single-layer CuInP2S6 with the CuInP2S6 structure (in a form with the mobile ion in the middle plane, moved towards the phosphorus, on the polar form's lattice) was studied in r2SCAN+rVV10 (remark: not checked against measurements), where its total energy referenced to the polar configuration equals 252.57 meV per 10-atom cell.